1. orthorhombic nickel monosilicide (space group Pnma), randomly distributed W_Ni substitutional defects, 6.2 per 100 lattice sites, or 12% of the Ni sites, atoms at rest, averaged over directions: PBEsol + Kubo-Greenwood (remark: a cell changed shape, which a film might not allow) residual resistivity ρ0 147 μΩ cm, residual electrical resistivity normalized by defect concentration 24 μΩ cm per % of sites
2. cubic scandium trialuminide (space group Pm-3m), randomly distributed Mg_Al substitutional defects, 5.8 per 100 lattice sites, or 8% of the Al sites, atoms at rest, averaged over directions: r2SCAN + Kubo-Greenwood on PBEsol geometries residual resistivity ρ0 10.6 μΩ cm, residual electrical resistivity normalized by defect concentration 1.8 μΩ cm per % of sites
3. tetragonal copper dialuminide (space group I4/mcm), randomly distributed W_Al substitutional defects, 6.2 per 100 lattice sites, or 9% of the Al sites, atoms at rest, averaged over directions: LDA + Kubo-Greenwood on PBEsol geometries residual resistivity ρ0 85.3 μΩ cm, residual electrical resistivity normalized by defect concentration 14 μΩ cm per % of sites
4. Ti60Si15O25 as a non-crystalline solid, melt-quenched, atoms at rest: LDA + Kubo-Greenwood on PBEsol geometries (remark: the same calculation in r2SCAN missed its lab check on glasses; a learned potential made the glass) residual resistivity 230 μΩ cm
5. hexagonal elemental ruthenium (space group P63/mmc), randomly distributed S_Ru substitutional defects, 6.2 per 100 lattice sites, atoms at rest, averaged over directions: PBEsol + Kubo-Greenwood residual resistivity ρ0 49.0 μΩ cm, residual electrical resistivity normalized by defect concentration 7.8 μΩ cm per % of sites
6. cubic rhodium aluminide (space group Pm-3m), randomly distributed Ni_Rh substitutional defects, 11.8 per 100 lattice sites, or 24% of the Rh sites, atoms at rest, averaged over directions: PBEsol + Kubo-Greenwood residual resistivity ρ0 33.1 μΩ cm, residual electrical resistivity normalized by defect concentration 2.8 μΩ cm per % of sites
7. orthorhombic Ni5Al3 (space group Cmmm), randomly distributed Ni_Al substitutional defects, 6.2 per 100 lattice sites, or 17% of the Al sites, begun with parallel moments, atoms at rest, averaged over directions, two spin channels in parallel: PBEsol + Kubo-Greenwood (remark: spin mixing could raise it) residual resistivity ρ0 70.0 μΩ cm, residual electrical resistivity normalized by defect concentration 11 μΩ cm per % of sites
8. cubic molybdenum (space group Im-3m), randomly distributed Ga_Mo substitutional defects, 12.0 per 100 lattice sites, atoms at rest, averaged over directions: r2SCAN + Kubo-Greenwood on PBEsol geometries residual resistivity ρ0 84.2 μΩ cm, residual electrical resistivity normalized by defect concentration 7.0 μΩ cm per % of sites
9. orthorhombic dicobalt silicide (space group Pnma), randomly distributed Co_Si substitutional defects, 3.1 per 100 lattice sites, or 9% of the Si sites, begun with parallel moments, atoms at rest, averaged over directions, two spin channels in parallel: PBEsol + Kubo-Greenwood (remark: may be somewhat high, as the method gives the perfect crystal a resistivity too; spin mixing could raise it; unreliable and perhaps mostly an artifact, as the method gives even the perfect crystal a sizable resistivity; the host has few or slow carriers, so it may be off severalfold; functionals differ widely on it; any ferromagnetism of this host is weak, and may not be real) residual resistivity ρ0 96.6 μΩ cm, residual electrical resistivity normalized by defect concentration 31 μΩ cm per % of sites
10. cubic triniobium aluminide (space group Pm-3n), Nb lattice sites left vacant at random, 6.2 per 100 lattice sites, or 8% of the Nb sites, atoms at rest, averaged over directions: r2SCAN + Kubo-Greenwood on PBEsol geometries residual resistivity ρ0 81.6 μΩ cm, residual electrical resistivity normalized by defect concentration 13 μΩ cm per % of sites
11. cubic nickel disilicide (space group Fm-3m), randomly distributed Co_Ni substitutional defects, 12.1 per 100 lattice sites, or 36% of the Ni sites, atoms at rest, averaged over directions: r2SCAN + Kubo-Greenwood on PBEsol geometries (remark: the extrapolation to zero broadening is over 20% unsure; the cells have too few levels near the Fermi level for a sure extrapolation; unreliable and perhaps mostly an artifact, as the method gives even the perfect crystal a sizable resistivity; functionals differ widely on it) residual resistivity ρ0 3.0 μΩ cm, residual electrical resistivity normalized by defect concentration 0.25 μΩ cm per % of sites
12. cubic hafnium(III) nitride (space group Fm-3m), randomly distributed Cu_Hf substitutional defects, 2.9 per 100 lattice sites, or 6% of the Hf sites, atoms at rest, averaged over directions: LDA + Kubo-Greenwood on PBEsol geometries (remark: over 15% unsure, as the sampled cells differ) residual resistivity ρ0 14.6 μΩ cm, residual electrical resistivity normalized by defect concentration 5.1 μΩ cm per % of sites
13. hexagonal tungsten monocarbide (space group P-6m2), randomly distributed Mo_W substitutional defects, 11.8 per 100 lattice sites, or 24% of the W sites, atoms at rest, averaged over directions: PBEsol + Kubo-Greenwood (remark: the extrapolation to zero broadening is over 20% unsure; unreliable and perhaps mostly an artifact, as the method gives even the perfect crystal a sizable resistivity; spin-orbit coupling, which is left out, could raise it; functionals differ widely on it) residual resistivity ρ0 3.4 μΩ cm, residual electrical resistivity normalized by defect concentration 0.29 μΩ cm per % of sites
14. cubic aluminium (space group Fm-3m), randomly distributed Mg_Al substitutional defects, 12.0 per 100 lattice sites, atoms at rest, averaged over directions: PBEsol + Kubo-Greenwood residual resistivity ρ0 4.4 μΩ cm, residual electrical resistivity normalized by defect concentration 0.37 μΩ cm per % of sites
15. Cu (space group Fm-3m), randomly placed Ge atoms on Cu sites, 2.9 per 100 lattice sites, atoms at rest, averaged over directions: PBEsol + Kubo-Greenwood residual resistivity ρ0 7.4 μΩ cm, residual electrical resistivity normalized by defect concentration 2.6 μΩ cm per % of sites
16. amorphous Ru72Ta18N10, melt-quenched, atoms at rest: LDA + Kubo-Greenwood on PBEsol geometries (remark: the same calculation in r2SCAN missed its lab check on glasses; a learned potential made the glass) residual resistivity 119 μΩ cm